Calculated properties

Hf3Ti2Sb3 (P63/mcm), neutral Hf-on-Ti antisite, 32-atom cell, from the pure elements | OFR2 (remark: doubtful: it includes the strain energy of another functional's geometry) | defect formation energy: 0.23 eV
Sr4P2ClBr (P2/m), neutral phosphorus vacancy defect (Vac_P) (site 2 of 2), 32-atom simulation cell, with respect to the elemental phases | r2SCAN+D3(BJ) | defect formation energy: 4.37 eV
Bi4As3 (R-3m), neutral As interstitial, 28-atom cell, Bi-rich | DFT-PBEsol | defect formation energy: 0.82 eV
intermetallic Sc5Co2Ag (Fmmm), neutral antisite silver on the cobalt sublattice (Ag_Co), 32-atom simulation cell, with respect to the elemental phases | vdW-DF (remark: doubtful: it includes the strain energy of another functional's geometry) | defect formation energy: 0.91 eV
NaAuGe (sodium gold germanide) (Imm2), neutral germanium vacancy defect (Vac_Ge), 24-atom simulation cell, with respect to the elemental phases | PET-OMat-S (machine-learned potential) | defect formation energy: 0.93 eV
intermetallic Hf3Au5 (P4/mmm), neutral gold vacancy defect (Vac_Au) (site 2 of 3), supercell of 32 atoms, under gold-rich conditions | DFT-PBEsol | defect formation energy: 1.88 eV
ZrAgCu (P-6m2), neutral Zr vacancy, 36-atom cell, from the pure elements | DFT-HSE06 (remark: doubtful: it includes the strain energy of another functional's geometry) | defect formation energy: 2.19 eV
YScSe2 (yttrium scandium selenide) (P-3m1), neutral selenium vacancy defect (Vac_Se), 36-atom simulation cell, with respect to the elemental phases | DFT-PBEsol | defect formation energy: 4.50 eV
Ti5Ni4P4 (P-1), neutral Ti vacancy (11-fold site), 26-atom cell, from the pure elements | DFT-PBEsol (remark: doubtful: it relaxed to a cell whose proportions differ from the given one's by over 8%) | defect formation energy: 3.46 eV
Ge5Se6 (C2/m), neutral Ge vacancy (site 1 of 3), 33-atom cell, Ge-rich | DFT-HSE06 (remark: doubtful: it includes the strain energy of another functional's geometry) | defect formation energy: 0.74 eV
Hf2ZrGeO8 (I-42m), neutral fluorine interstitial (F_i), 24-atom simulation cell, with respect to the elemental phases | SevenNet-l3i5+D3(BJ) (machine-learned potential) | defect formation energy: 0.76 eV
Hf3Ta2Ge3 (hafnium tantalum germanide) (P6_3/mcm), neutral tantalum vacancy defect (Vac_Ta), 32-atom simulation cell, with respect to the elemental phases | DFT-PBEsol | defect formation energy: 1.64 eV
SnAs (I4mm), neutral As vacancy, 32-atom cell, Sn-rich | optB86b-vdW (remark: doubtful: it includes the strain energy of another functional's geometry) | defect formation energy: 0.69 eV
Ti3TaGe2Si6 (C222), neutral Si vacancy (14-fold site), 24-atom cell, from the pure elements | DFT-HSE06 (remark: doubtful: it includes the strain energy of another functional's geometry) | defect formation energy: 2.51 eV
PdAl6Ge2 (palladium aluminum germanide) (P31m), neutral germanium vacancy defect (Vac_Ge), 27-atom simulation cell, with respect to the elemental phases | PET-MAD-S 1.6 (machine-learned potential) | defect formation energy: 0.21 eV
B2 BeTi, neutral beryllium vacancy defect (Vac_Be), supercell of 64 atoms, under beryllium-rich conditions | DFT-PBEsol | defect formation energy: 1.73 eV
Cs2SnHg2Te4 (cesium tin mercury telluride) (P-1), neutral mercury vacancy defect (Vac_Hg), 36-atom simulation cell, with respect to the elemental phases | DFT (LDA) (remark: doubtful: it includes the strain energy of another functional's geometry) | defect formation energy: 0.77 eV
TaNbCN (P3m1), neutral carbon vacancy defect (Vac_C) (site 3 of 3), 48-atom simulation cell, with respect to the elemental phases | DFT-PBEsol | defect formation energy: 1.18 eV
Cu3Si (C2/m), neutral C interstitial, 32-atom cell, Cu-rich | MACE-MPA-0 (machine-learned potential) | defect formation energy: 2.55 eV
MgZn5O6 (magnesium zinc oxide) (P-4m2), neutral hydrogen interstitial (H_i), 48-atom simulation cell, with respect to the elemental phases | DFT-HSE06 (remark: doubtful: it includes the strain energy of another functional's geometry) | defect formation energy: 1.67 eV
Rh4ZnGe2 (rhodium zinc germanide) (P4/mmm), neutral nitrogen interstitial (N_i), 28-atom simulation cell, with respect to the elemental phases | DFT-PBEsol | defect formation energy: 2.25 eV
Rb4TlF5 (rubidium thallium fluoride) (I4), neutral thallium vacancy defect (Vac_Tl), 40-atom simulation cell, with respect to the elemental phases | SevenNet-0+D3(BJ) (machine-learned potential) | defect formation energy: 1.54 eV
LaSnSe (I4/mmm), neutral Sn interstitial, 30-atom cell, from the pure elements | r2SCAN+SOC (remark: doubtful: it includes the strain energy of another functional's geometry) | defect formation energy: 0.43 eV
KTlSe2 (I4/mcm), neutral K vacancy, 32-atom cell, from the pure elements | r2SCAN-L (remark: doubtful: it includes the strain energy of another functional's geometry) | defect formation energy: 3.28 eV